Computed values

We ran DFT-HSE06 on a calcium-on-barium substitution (Ca(Ba)) (18-fold site) in Ba3Ir4Ge16 (Fmmm, #69) (1 of 6 replaced) and found that its energy of substitution is 0.78 eV. We ran DFT-r2SCAN on a bromine-on-sulfur substitution (Br(S)) in Ag2HgSnS2Se2 (C2, #5) (1 of 8 replaced) and found that its energy of substitution is 0.21 eV. When Te substituting for Se in Sc4Sb3Se (Pmm2) (1 in 4) is calculated with DFT-HSE06, the energy of substitution is 0.59 eV. We ran r2SCAN+SOC on a tantalum-on-titanium substitution (Ta(Ti)) in TiNb2 (I4/mmm, #139) (1 of 9 replaced) (remark: doubtful: it includes the strain energy of another functional's geometry) and found that its energy of substitution is -0.14 eV. We ran rVV10 on Ge substituting for Ga (site 2 of 2) in InGaSe2 (Pmm2) (1 in 8) and found that its energy of substitution is 1.23 eV. When In substituting for Sn in D019 Ti3Sn (P63/mmc) (1 in 6) is calculated with vdW-DF2, the energy of substitution is 0.42 eV. When a lithium-on-silicon substitution (Li(Si)) (site 1 of 3) in 6H-SiC (1 of 24 replaced) is calculated with DFT-PBEsol (remark: doubtful), the energy of substitution is 5.34 eV. When a hafnium-on-calcium substitution (Hf(Ca)) (next to 3 Ir and 10 Sn) in Ca2RuIrSn4 (Amm2, #38) (1 of 8 replaced) is calculated with DFT-r2SCAN, the energy of substitution is 1.16 eV. We ran DFT-r2SCAN on a gold-on-tin substitution (Au(Sn)) in PbSnS2 (P-1, #2) (1 of 8 replaced) (remark: doubtful: the cells may differ in a second way, such as a distortion that only some of them made, so their differences needn't come from the stated change) and found that its energy of substitution is 0.62 eV. We ran DFT-r2SCAN on a silver-on-zinc substitution (Ag(Zn)) (site 1 of 2) in BeZn3O4 (Pmn2_1, #31) (1 of 12 replaced) and found that its energy of substitution is 3.98 eV. We ran DFT-r2SCAN on a gallium-on-platinum substitution (Ga(Pt)) (site 7 of 7) in Pt7NiSi8 (Pm, #6) (1 of 14 replaced) and found that its energy of substitution is 3.04 eV. When Pd substituting for Ru in Ba2RuIrGa6 (Fm-3m) (1 in 4) is calculated with MACE-MPA-0 (machine-learned potential), the energy of substitution is -0.48 eV. When a nickel-on-platinum substitution (Ni(Pt)) (8-fold site) in Y2HfPt3Si4 (P-4m2, #115) (1 of 9 replaced) is calculated with SevenNet-0 (machine-learned potential), the energy of substitution is 1.26 eV. We ran DFT-PBEsol on a carbon-on-nitrogen substitution (C(N)) (site 1 of 3) in HfNb2N3 (P-6m2, #187) (1 of 24 replaced) and found that its energy of substitution is 1.53 eV. When a gold-on-magnesium substitution (Au(Mg)) in MgSn2 (P-62m, #189) (1 of 12 replaced) is calculated with AM05 (remark: doubtful: it includes the strain energy of another functional's geometry), the energy of substitution is -0.20 eV. When a carbon-on-phosphorus substitution (C(P)) in LaPd4P2 (P4_2/mnm, #136) (1 of 8 replaced) is calculated with PET-OMAD-S (machine-learned potential), the energy of substitution is 3.85 eV. When Mo substituting for Zr in Hf3ZrN2 (P-3m1) (1 in 6) is calculated with DFT-PBEsol, the energy of substitution is 1.36 eV. We ran DFT-r2SCAN on a hafnium-on-titanium substitution (Hf(Ti)) in Ti2VMo2 (R-3m, #166) (1 of 14 replaced) and found that its energy of substitution is 0.43 eV. When a niobium-on-titanium substitution (Nb(Ti)) in BaTiS4 (C2/c, #15) (1 of 8 replaced) is calculated with DFT-r2SCAN, the energy of substitution is 1.39 eV. We ran DFT-HSE06 on a chromium-on-cobalt substitution (Cr(Co)) in CoPtF6 (R-3, #148) (1 of 4 replaced) (remark: doubtful: it includes the strain energy of another functional's geometry) and found that its energy of substitution is -0.62 eV. We ran DFT-r2SCAN on Tl substituting for In in InGaAl4Sb6 (Pm) (1 in 4) and found that its energy of substitution is 0.75 eV. When a phosphorus-on-nitrogen substitution (P(N)) (3-fold site) in BaN3Cl (P2_1/m, #11) (1 of 18 replaced) is calculated with DFT-r2SCAN, the energy of substitution is 1.01 eV. We ran r2SCAN+SOC on a carbon-on-nitrogen substitution (C(N)) (4-fold site) in Hf4N5 (I4/m, #87) (1 of 20 replaced) (remark: doubtful: it includes the strain energy of another functional's geometry) and found that its energy of substitution is 2.58 eV. When a sulfur-on-oxygen substitution (S(O)) in H2Cu3O2F4 (P2_1/c, #14) (1 of 8 replaced) is calculated with MACE-MPA-0 (machine-learned potential) (remark: not the ground state), the energy of substitution is 2.55 eV. We ran PET-OMAD-S+D3(BJ) (machine-learned potential) on a mercury-on-gallium substitution (Hg(Ga)) (site 2 of 3) in In3Ga3SeTe5 (Cm, #8) (1 of 9 replaced) and found that its energy of substitution is 0.59 eV. We ran DFT-r2SCAN on a phosphorus-on-sulfur substitution (P(S)) in AgCu2GaS4 (I-42m, #121) (1 of 16 replaced) and found that its energy of substitution is 1.22 eV. We ran DFT-PBEsol on a vanadium-on-titanium substitution in CaTiGeO5 (C2/c, #15) (1 of 4 replaced) and found that its energy of substitution is 2.32 eV. We ran DFT-PBEsol on an arsenic-on-copper substitution (As(Cu)) in stannite-type Cu2ZnGeTe4 (1 of 8 replaced) (remark: doubtful) and found that its energy of substitution is 1.94 eV. We ran DFT-HSE06 on a vanadium-on-molybdenum substitution in A15 Mo3Pt (Pm-3n, #223) (1 of 24 replaced) (remark: doubtful: it includes the strain energy of another functional's geometry) and found that its energy of substitution is -0.68 eV. When a nickel-on-platinum substitution (Ni(Pt)) in Ru2PtGa4 (I4/mmm, #139) (1 of 4 replaced) is calculated with r2SCAN+rVV10, the energy of substitution is 0.22 eV. When a fluorine-on-oxygen substitution (F(O)) (4-fold site) in RbFeS2O8 (P-3, #147) (1 of 24 replaced) is calculated with DFT-PBEsol (remark: not the ground state), the energy of substitution is -0.41 eV. When a hydrogen-on-carbon substitution (H(C)) (site 1 of 3) in Hf3Zr2C3N2 (Cm, #8) (1 of 9 replaced) is calculated with r2SCAN+SOC (remark: doubtful: it includes the strain energy of another functional's geometry), the energy of substitution is 1.84 eV.